GeSi13 (space group R3m); DFT-PBE (remark: doubtful); calculated largest gap near EF 0.637 eV; calculated E_gap (HOMO-LUMO) 0.637 eV